Formula & Symmetry & Method & Result \\
\hline
NdN & P6_3mc & DFT-r2SCAN & shear modulus G 33 GPa; E 91 GPa \\
GdAu3O6 & R-3 & HSE06, on the structure from r2SCAN & high-frequency dielectric constant (HSE06) 5.69 \\